First-principles data

| Crystal | Space group | System | Method | Remark | Result | measured |
|---|---|---|---|---|---|---|
| barium palladium oxide (BaPdO3) | P63mc, No. 186 | - | r2SCAN+D3(BJ) | - | volume 14.8 Å³/atom | - |
| CrRh2Te4 | C2/m | (001) surface, 17.8 Å film | HISS | doubtful: it includes the strain energy of another functional's geometry | surface energy 1.31 J/m2 | - |
| chromium silicide (CrSi2) | Fddd, No. 70 | - | SCAN+rVV10 | doubtful: it includes the strain energy of another functional's geometry | energy of formation -0.20 eV/atom | CrSi2 (C40, P6222): formation enthalpy = -24 kcal/mol |
| Ni3Sn-type Mn3Sn | - | Au_Sn defect, 1 in every 6 substituted | SevenNet-0 (machine-learned potential) | - | substitution energy 0.72 eV | - |
| Ir-Zn compound Ir4Zn5 | I4/mmm, No. 139 | (110) surface plane, slab thickness = 16.9 Å | DFT-PBEsol | - | theoretical band gap 0.00 eV | - |
| lanthanum titanium iridium silicide (La2TiIr3Si4) | P-4m2, No. 115 | V_Si^{0} defect (site 3 of 3), 30-atom simulation cell, with respect to the elemental phases | SevenNet-l3i5 (machine-learned potential) | - | defect formation energy 2.34 eV | - |
| hafnium vanadium telluride (Hf2VTe6) | P-1, No. 2 | In_V defect, 1 in every 4 substituted | MS-PBEl | doubtful: it includes the strain energy of another functional's geometry | substitution energy 1.13 eV | - |
| Al1 C2 Hf4 Te1 | P-6m2, No. 187 | Hf_Al^{0} defect, 32-atom simulation cell, with respect to the elemental phases | DFT-HSE06 | doubtful: it includes the strain energy of another functional's geometry | defect formation energy 1.95 eV | - |
| barium chromium oxide (Ba5Cr5O14) | P-3m1, No. 164 | Ta_Cr defect (site 3 of 3), 1 in every 5 substituted | DFT-r2SCAN | not the ground state; doubtful | substitution energy -2.95 eV | - |
| Ba-Ni-Cu compound BaNiCu2 | R3m, No. 160 | (11-20) surface plane, slab thickness = 6.3 Å | DFT-r2SCAN | - | mean distance to the nearest neighbour 2.483 Å; distance between the film's outermost nuclei 5.072 Å; shortest distance between two atoms 2.334 Å | - |
| scheelite-type CaMoO4 | - | N_O defect, N doping level: 6.25% | DFT-r2SCAN | - | lattice constant a 5.244 Å; lattice constant c 11.45 Å; mean distance from the doped site to its nearest neighbour 1.838 Å; change in volume per atom 0.810 % | - |
| barium gold silicide (BaAu3Si) | R3m, No. 160 | (11-20) surface plane, slab thickness = 16.9 Å | DFT-r2SCAN | - | theoretical band gap 0.00 eV | - |
| hafnium zirconium chromium nitride (Hf2ZrCrN4) | Pmmm, No. 47 | - | DFT (LDA) | - | net moment 0.29 μB/atom | - |
| silver indium telluride (AgIn5Te8) | P-42m, No. 111 | I_Te defect (next to 1 Ag and 2 In), 1 in every 16 substituted | DFT-r2SCAN | - | lattice constant a 6.358 Å; lattice constant c 12.70 Å; mean distance from the doped site to its 3 nearest neighbours 3.010 Å; change in volume per atom 1.827 % | - |
| open-framework Si (Si24) | - | Zn_Si defect (site 1 of 3), 1 in every 60 substituted | optB86b-vdW | doubtful: it includes the strain energy of another functional's geometry | substitution energy 1.90 eV | - |
| Pt-Sn compound Pt2Sn3 | P63/mmc, No. 194 | Sc_Sn defect (10-fold site), Sc doping level: 16.7% | DFT-PBEsol | - | density of states within about 0.4 eV of the Fermi level 0.304 states/eV per atom | - |
| Hf-Nb-Mn-Co compound HfNbMnCo | F-43m, No. 216 | (110) surface plane, slab thickness = 4.3 Å | DFT-PBEsol | - | surface energy 2.20 J/m2 | - |
| Pt-Pd-Au compound PtPd2Au | C2/m, No. 12 | (11-20) surface plane, slab thickness = 8.3 Å | DFT-HSE06 | - | theoretical band gap 0.00 eV | - |
| L12 MnNi3 | Pm-3m | Mo substituting for Mn, 1 in 8 | DFT-r2SCAN | - | density of states within about 0.4 eV of the Fermi level 0.639 states/eV per atom; spin polarisation near the Fermi level -17.48 %; net spin moment of the cell 39.48 μB; largest spin moment on one atom 3.684 μB | - |
| calcium lanthanum iron oxide (CaLaFe2O6) | R32, No. 155 | - | PBEsol+DMFT | - | largest lasting moment of a d shell in the paramagnet 4.148 μB; largest instantaneous moment of a d shell 4.254 μB | - |
| hafnium tin selenide (HfSn2Se6) | R-3, No. 148 | Te_Se defect, 1 in every 24 substituted | HSE06+D3(BJ) | - | theoretical widest gap near the Fermi level 0.795 eV; theoretical gap between filled and empty levels 0.795 eV | - |
| Ti-Nb compound TiNb3 | P4/mmm, No. 123 | Sc_Nb defect (next to 4 Nb and 4 Ti), Sc doping level: 16.7% | DFT-HSE06 | - | density of states within about 0.4 eV of the Fermi level 1.124 states/eV per atom | - |
| Ca2CuO2Cl2 | I4/mmm | (100) surface, 5.7 Å film | DFT-PBEsol | - | surface energy 0.95 J/m2 | - |
| Ta-Nb compound TaNb8 | I4/mmm, No. 139 | (100) surface plane, slab thickness = 9.8 Å | DFT-HSE06 | - | work function 3.51 eV | - |